| Formula | Symmetry | System | Method | Remark | Result |
|---|---|---|---|---|---|
| Al3Ta | I4/mmm | Ta on Al's site, site of multiplicity 4 and symmetry -4m2, D022 structure | r2SCAN + dilute-defect thermodynamics | not checked against measurements | effective (Arrhenius) formation energy at 300 °C (stoichiometric crystal) 1.85 eV; effective (Arrhenius) formation energy at 300 °C (0.2 at.% excess Al) 3.73 eV; effective (Arrhenius) formation energy at 300 °C (0.2 at.% excess Ta) 0.44 eV |
| amorphous Ga-Zn-O with Ga:Zn = 1:2 | - | O atom (neighbours Ga at 1.82 Å (which has 4 O), Zn at 1.92 Å (4 O), Zn at 1.93 Å (4 O); 2.99 Å from the defect) at an O vacancy (charge 0; the missing O was bonded to 4 Zn; nearest metals Zn at 1.5 Å, Zn at 1.5 Å, Zn at 1.8 Å, Ga at 2.9 Å and Zn at 3.0 Å) | HSE06 ΔSCF on r2SCAN geometries | not checked against measurements; a learned potential made the glass | core-level O 1s binding-energy shift (relative to its element's mean in the defect-free film) -0.72 eV |
| Al(N(CH3)2)Cl2* decomposition to Al(N(CH3)2)Cl* + Cl* over the Al/Co-terminated (110) surface of CoAl | - | - | rev-vdW-DF2 | - | Al-Cl distance in the transition state (breaking bond) 2.58 Å; magnitude of the transition state's imaginary frequency (rigid slab) 63 cm-1; net Bader charge on the adsorbate in the transition state -0.34 e; zero-point correction to the forward barrier -0.01 eV |
| amorphous SiO2 with 4.1 OH per nm² plus the O-MoOF3* groups left by O-H* + MoOF4 → O-MoOF3* + HF | - | reaction MoOF3* + H2 → MoHOF2* + HF, 1.45 nm² cell | optB88-vdW//r2SCAN+rVV10 | not checked against measurements; one patch of a glass that a learned potential made; the slab has a lower form | activation barrier (from the adsorbed state) 1.83 eV; transition-state energy (relative to the separated reactants) 1.68 eV; reaction energy (from the separated reactants to the adsorbed products) 1.29 eV; reaction energy (from the separated reactants to the separated products) 1.38 eV; desorption energy of the gaseous product 0.09 eV |
| amorphous carbon-doped silicon oxide (SiCOH) with a methyl/Si molar ratio of unity (represented by Si22C22O33H66) | - | one Xe atom, at one cell's bottleneck, centred 1.92 Å from the nearest atom of the undisturbed glass, closest contact Xe to H 2.77 Å | r2SCAN on r2SCAN+rVV10 geometries | not checked against measurements; the glass is a bond-switching model | barrier to permeation (highest point of the easiest path through the glass, relative to the free gas) 1.32 eV; barrier to diffusion (highest point of the easiest path through the glass, relative to the lowest site) 1.13 eV |
| aqueous-phase scission of the germanium–sulfur bond in GeH2(OH)-SGeH3 (a molecular model for GeS2) by HF | - | 3 further explicit waters, etchant at 1 mol/L, an alternative to the lowest path found, associative path | LC-ωPBE-D3(BJ)/SMD//B3LYP-D4 | this method missed its lab check | Gibbs energy barrier at 25 °C (largest rise from the reactants or any minimum reached first) 73.4 kJ/mol |
| initially clean bixbyite In2O3(111) after adsorption of 3.4 HCl/nm² | - | removal of one surface atom as H2O(g), 1.78 nm² cell | rev-vdW-DF2//r2SCAN+rVV10 | not checked against measurements; an upper bound | removal energy (at the easiest site found, with any ligands taken from the surface) 0.72 eV |
| Ga2O3 with an amorphous structure | - | O atom (bonded to 3 Ga; 3.08 Å from the defect) (the highest in shift of 3 such) at an O vacancy (charge 0; the missing O was bonded to 3 Ga; nearest metals Ga at 1.3 Å, Ga at 1.8 Å, Ga at 1.9 Å, Ga at 3.2 Å and Ga at 3.4 Å) | r²SCAN | not checked against measurements; a learned potential made the glass; includes a lasting rearrangement of the glass; with the core hole its sign may differ | initial-state O 1s binding-energy shift (relative to its element's mean in the defect-free film) 0.85 eV; initial-state O 1s binding-energy shift (relative to the same atom without the defect) 0.75 eV |
| vacancy-compensated Zn-doped Hf0.5Zr0.5O2 in the antipolar Pbca structure, 9.38% Zn on cation sites, 4.69% V_O on O sites | - | stress-free, one quasi-random Zr15Hf14Zn3O61 cell | PBEsol | not checked against measurements | theoretical band gap (counting any defect levels) 3.5 eV |
| amorphous indium gallium zinc oxide with an atomic ratio of In:Ga:Zn = 5:1:6 | - | O atom (bonded to 2 In and 2 Zn at 2.02 to 2.20 Å), defect-free, quenched sample 4 | HSE06 on r2SCAN geometries | such values missed their lab check; a learned potential made the glass | quadrupole coupling C_Q of ¹⁷O -3.67 MHz |
| gas-phase ion-pair formation e⁻ + MoMe(CO)3 → Mo(CO)3⁺ + CH3⁻ + e⁻ | - | - | B2GP-PLYP-D3(BJ)//ωB97X-D3(BJ) | not checked against measurements | thermochemical threshold energy at 0 K 9.83 eV |
| an extra Na atom in amorphous CaMgSi2O6 | - | charge +1, mean over cells | HSE06 on r2SCAN geometries | not checked against measurements; a learned potential made the glass | barrier to migrate 10 Å from its lowest site 1.84 eV |
| amorphous In-Ga-Zn oxide (In:Ga:Zn = 10:1:1) | - | 60 In atoms, defect-free, quenched sample 1 | HSE06 on r2SCAN geometries | such values missed their lab check, which had only other elements; a learned potential made the glass | mean size of the quadrupole coupling C_Q of ¹¹⁵In (over all) 201 MHz; mean size of the quadrupole coupling C_Q of ¹¹⁵In (over the 30 bonded to 5 O) 210 MHz; mean size of the quadrupole coupling C_Q of ¹¹⁵In (over the 29 bonded to 6 O) 185 MHz |
| polar orthorhombic (Pca21) ZrO2 with Gd on 12.5% of the cation sites and F on 6.25% of the anion sites | - | stress-free, one quasi-random Zr28Gd4O60F4 cell | LDA | not checked against measurements | mean optical permittivity 5.23 |
| WSi2 | I4/mmm | dissolved Sn, rich limits set by the pure elements or spontaneous vacancies, ignoring other compounds | optB86b-vdW on r2SCAN geometries | not checked against measurements; may not be converged with the cell's size; a lower, disordered structure isn't counted; this route is in doubt | equilibrium activation energy of diffusion as an interstitial, from its most stable site (W-rich) 8.76 eV; equilibrium activation energy of diffusion as an interstitial, from its most stable site (Si-rich) 8.30 eV |
| platinum germanide (Pt3Ge2) | Cmcm, orthorhombic | r2SCAN structure, axes a < c < b | r2SCAN with spin–orbit coupling | - | ballistic conductance per area (across the (111) plane) 0.638 ×10¹⁵ S/m² |
| the aqueous reaction H2O + Si(OH)2(NHSiH3)(CH2SiH3) → SiH3(NH2) + Si(OH)3(CH2SiH3) | - | undissociated molecules at 1 mol/L in pure water, no explicit solvent | ωB97M-V/C-PCM//B3LYP-D4 | checked against only a few measurements | Gibbs energy of reaction at 25 °C -41.6 kJ/mol |
| polar orthorhombic ZrO2 (space group 29) with cation-site Sm at 12.5% and compensating O vacancies on 3.12% of the O sublattice | - | stress-free, one quasi-random Zr28Sm4O62 cell, single domain, axis 1 the long one and 3 along the polarization as counted from fluorite | HSE06 | not checked against measurements; a more distorted form of the stress-free polar phase is lower | piezoelectric constant d33 -1.1 pm/V; piezoelectric constant d31 -1.1 pm/V; piezoelectric constant d32 -2.0 pm/V; piezoelectric constant d15 -0.9 pm/V; piezoelectric constant d24 10.6 pm/V; piezoelectric constant d33,f of a clamped film (along c) -2.03 pm/V |
| HfSiO4 | I41/amd | vacancy of O next to interstitial H, charge 0, spin 1/2, about Cs symmetry, nucleus: Hf with 7 O at 2.12 to 2.25 Å, with the most spin | r2SCAN on HSE06 geometries | hardly checked against measurements for such a metal; this charge is never the stable one; the orbital term is left out, and may be large; the isotropic part lacks core polarization | isotropic ¹⁷⁷Hf hyperfine coupling a 61.4 MHz; axial ¹⁷⁷Hf hyperfine coupling b (A∥ = a + 2b) 8.12 MHz |
| polar orthorhombic (Pca21) ZrO2 with Gd on 6.25% of the cation sites, Ti on 3.12% of the cation sites and compensating vacancies on 1.56% of the O sites | - | stress-free, one quasi-random Zr29Gd2TiO63 cell, uniform polarization reversal through the tetragonal structure | r2SCAN+rVV10 | this method missed its lab check; real films switch at far lower fields | intrinsic coercive field from the path's steepest slope (forward) 6.6 MV/cm; intrinsic coercive field from the path's steepest slope (backward) 6.3 MV/cm |
| magnesium ruthenium boride (Mg2Ru5B4) | Pbam, orthorhombic | r2SCAN structure, axes c < a < b | r²SCAN | - | ballistic conductance per area (across the (001) plane) 0.553 ×10¹⁵ S/m²; ballistic conductance per area (across the (100) plane) 0.268 ×10¹⁵ S/m²; ballistic conductance per area (across the (010) plane) 0.408 ×10¹⁵ S/m²; ballistic conductance per area (across the (110) plane) 0.347 ×10¹⁵ S/m²; ballistic conductance per area (across the (101) plane) 0.536 ×10¹⁵ S/m²; ballistic conductance per area (across the (011) plane) 0.546 ×10¹⁵ S/m² |
| beta1-NiZn | P4/mmm, tetragonal | r2SCAN structure | HSE06 | - | product ρλ of resistivity and mean free path (constant mean free path, along a) 13.9 ×10⁻¹⁶ Ω m²; product ρλ of resistivity and mean free path (constant mean free path, along c) 6.26 ×10⁻¹⁶ Ω m²; product ρλ of resistivity and mean free path (constant mean free path, from the conductivity's mean over directions) 9.87 ×10⁻¹⁶ Ω m² |
| gas-phase reaction TiCl4 + HF → TiFCl3 + HCl | - | - | ωB97M-V//PBE0-D3(BJ) | not checked against measurements | reaction enthalpy at 298 K -28.1 kJ/mol; Gibbs energy of reaction at 298 K and 1 bar -32 kJ/mol; Gibbs energy of reaction at 500 K and 1 bar -35 kJ/mol; Gibbs energy of reaction at 700 K and 1 bar -39 kJ/mol |
| rutile TiO2 with 1 Sn for Ti in 8 formula units | - | (001) film at -2% biaxial strain, space group Immm, the ideal rutile cell's axes a ≤ b, single domain at 0 K and fixed strain | r2SCAN+rVV10 with its own Born charges and ε∞ | this method missed its lab check; functionals disagree over twofold along one direction; functionals give different space groups; undoped rutile TiO2 comes out much too soft | static permittivity along a 445; static permittivity along b 445; static permittivity along c 208 |